Computed values

Within DFT (r2SCAN), Tl2RhS3 (space group P21/m) is found to have a minimum Rh–S interatomic distance of 2.37 Å and a minimum Tl–S interatomic distance of 2.84 Å.
Cm2SnS5 (space group Pbam) was studied in DFT (r2SCAN), where its electron effective mass m_n* (density of states) equals 0.23 mₑ, its effective density of states at the conduction band edge at 300 K equals 2.7e+18 per cm³, its spacing of the two lowest conduction bands in the spin channel of the CBM equals 1.14 eV, its hole effective mass m_p* equals 1.0 mₑ, its m_dh* equals 1.6 mₑ and its N_V (300 K) equals 5.2e+19 per cm³.
BaAu2Zn2In (space group P-3m1) was studied in DFT (r2SCAN), where its reflection dip wavelength λ_dip equals 530 nm and its reflectivity at the dip equals 62 %.
Within r2SCAN+rVV10, RbUS4 (space group C2/c) is found to have a size of the spin moment per uranium atom with spin-orbit interaction included of 1.08 Bohr magnetons.
Within r2SCAN+rVV10, NaIn4I5 (space group I4/m) is found to have an average Bader volume of Na of 10.5 Å³, an average Bader volume of In of 32.3 Å³ and an average Bader volume of I of 50.5 Å³.
Rb3NaZn2F9 (space group P-3m1) was studied in DFT (r2SCAN), where its computed total gap width in the non-metallic spin channel equals 6.46 eV.
Within r2SCAN+U, La8CoMn7O24 (space group Pm-3m) is found to have a J_s of 0.69 T and a spin polarization at E_F of 100 %.
BaPdIn2 (space group Cmcm) was studied in DFT (r2SCAN), where its electron occupation of the 5p subshell per barium atom equals 5.9, its E_F-referenced center of mass of the occupied Ba 5p partial DOS equals -14.00 eV, its electron occupation of the 4d subshell per palladium atom equals 9.4, its E_F-referenced center of mass of the occupied Pd 4d partial DOS equals -3.08 eV, its electron occupation of the 5s subshell per indium atom equals 1.3 and its E_F-referenced center of mass of the occupied In 5s partial DOS equals -5.46 eV.
Within DFT (r2SCAN), LaY2Pd2Al7 (space group R-3m) is found to have an absorptive part of the interband relative permittivity at 0.5 eV of 65, an absorptive part of the interband relative permittivity at 0.75 eV of 39, an absorptive part of the interband relative permittivity at 1 eV of 29, an absorptive part of the interband relative permittivity at 1.25 eV of 17, an absorptive part of the interband relative permittivity at 1.5 eV of 17 and an absorptive part of the interband relative permittivity at 2 eV of 22.
MoMnInC (space group P-3m1) was studied in DFT (r2SCAN), where its E_f equals 0.0 eV/atom.
Within DFT (r2SCAN), CoRh2Pt6 (space group Fmmm) is found to have a ρλ product along the least favorable axis of 7.53 ×10⁻¹⁶ Ω m² and a degree of transport spin polarisation of 16 %.
Sc3IrGa3Si2 (space group P-62m) was studied in DFT (r2SCAN) (remark: metallic, and in good metals electrons carry most of the heat), where its bulk-to-shear modulus ratio equals 1.51, its v_l equals 5.89 km/s, its shear wave velocity equals 3.49 km/s, its average sound speed v_avg equals 3.87 km/s, its Debye temperature (Θ_D) equals 449 K and its κ_L,min equals 1.1 W/(m K).
Within DFT (r2SCAN), TaW2Mo (space group Immm) is found to have a hyperbolic spectral bandwidth Δ(ħω) of 0.00 eV and an average interband dielectric loss factor ε″ over the 800–2500 nm band of 33.
Rb2PdI3F (space group Amm2) was studied in hybrid DFT (HSE06), where its computed band gap equals 1.5 eV.
Within DFT (r2SCAN), La2Pd4InAs3 (space group P-4m2) is found to have an absolute value of the nuclear quadrupole coupling constant of indium of 268 MHz and a max. NQR freq. (In) of 44.6 MHz.
Within r2SCAN+rVV10 shifted to the HSE06 gap, CdInICl2 (space group P21/m) is found to have a refractive index n (λ → ∞) of 2.21, an electronic contribution to the dielectric constant of 4.87, a refractive index n (λ = 589 nm) of 2.34, an optical anisotropy Δn in the long-wavelength limit of 0.075, a double refraction for 589 nm light of 0.098 and a V_d of 11.
Within DFT (r2SCAN), NaCaLaH6 (space group P3) is found to have an E_f of -0.6 eV/atom.
Within DFT (r2SCAN), the 119Sn Mössbauer spectrum of La2AgSn (space group P4/mmm) is found to have an isomer shift at Sn nuclei (CaSnO3 or SnO2 standard) of 1.98 mm/s, a quadrupole splitting ΔE_Q of Sn of 0.19 mm/s, a V_zz at the Sn nucleus of -2.31 ×10²¹ V/m² and a η of the EFG at Sn of 0.00.
Within DFT (r2SCAN), Ni2RhSb6 (space group P-31m) is found to have a ⟨q_Bader⟩(Ni) of -0.37 e, a ⟨q_Bader⟩(Rh) of -0.57 e and a ⟨q_Bader⟩(Sb) of 0.22 e.
Sm3RuO7 (space group Amm2) was studied in hybrid DFT (HSE06) (remark: 4f levels left out), where its computed direct band gap equals 2.60 eV.
Within DFT (r2SCAN), ScTiNiCu (space group F-43m) is found to have a density of electronic states at ε_F of 0.91 per eV per atom.
NaTlSrF6 (space group P-31c) was studied in DFT (r2SCAN), where its r²SCAN energy gap without spin-orbit interaction equals 4.46 eV.
Within r2SCAN+rVV10, C22H16Cl2N6O4 (space group P-1) is found to have a convex hull distance ΔE_hull of 348 meV atom⁻¹, a cohesive energy of the solid of 5.09 eV/atom and a ρ of 1.58 g/cc.
CrFe14Zn (space group Cmmm) was studied in DFT (r2SCAN), where its PDOS(E_F) of chromium 3d orbitals per eV per atom of Cr equals 0.70, its PDOS(E_F) of iron 3d orbitals per eV per atom of Fe equals 0.44 and its PDOS(E_F) of zinc 3d orbitals per eV per atom of Zn equals 0.012.
HgZnSe2 (space group P-4m2) was studied in r2SCAN+rVV10, where its modulus of rigidity (G) equals 18.7 GPa, its Young modulus equals 50.9 GPa, its Poisson's ratio equals 0.36, its ρ equals 6.90 g/cc, its hydrostatic bulk modulus equals 60.0 GPa and its universal anisotropy factor A_U equals 0.88.
Within DFT (r2SCAN), Li2PbCdO4 (space group I-42m) is found to have a ⟨q_Bader⟩(Li) of 0.89 e, a ⟨q_Bader⟩(Pb) of 1.93 e, a ⟨q_Bader⟩(Cd) of 1.25 e and a ⟨q_Bader⟩(O) of -1.24 e.
KAlPo2 (space group I4/mcm) was studied in r2SCAN+rVV10, where its electron effective mass m_n* (density of states) equals 0.31 mₑ, its effective density of states at the conduction band edge at 300 K equals 4.3e+18 per cm³, its ΔE to next CB equals 1.54 eV, its hole effective mass m_p* equals 0.59 mₑ, its m_dh* equals 1.8 mₑ and its N_V (300 K) equals 5.9e+19 per cm³.
La2YAg5 (space group I4/mmm) was studied in DFT (r2SCAN), where its ⟨q_Bader⟩(La) equals 1.31 e, its ⟨q_Bader⟩(Y) equals 1.67 e and its ⟨q_Bader⟩(Ag) equals -0.86 e.
Within r2SCAN+U, KCuVCl5 (space group C2/c) is found to have a b-axis hole effective mass of 1.7 mₑ, a hole effective mass m_h* at 16° to the [101] axis of 2.1 mₑ and a hole effective mass m_h* at 9° to the [10−1] axis of 4.3 mₑ.
Within r2SCAN+rVV10, La6SbP3S2 (space group C2/m) is found to have a CIELAB lightness L* of 59, a redness (a*) of -2, a CIE 1976 b* coordinate of -4 and a chroma C* of 4.
AgNi(SO4)2 (space group P-1) was studied in r2SCAN+U, where its electron occupation of the 2p subshell per oxygen atom equals 4.9 and its occupied O 2p band center relative to the valence band maximum equals -3.33 eV.
SnGeO3 (space group P21/c) was studied in r2SCAN+rVV10, where its V_zz at the Sn nucleus equals -21.2 ×10²¹ V/m², its η of the EFG at Sn equals 0.52, its V_zz at the Ge nucleus equals 2.57 ×10²¹ V/m², its η of the EFG at Ge equals 0.82, its absolute value of the nuclear quadrupole coupling constant of germanium equals 12.2 MHz and its max. NQR freq. (Ge) equals 1.92 MHz.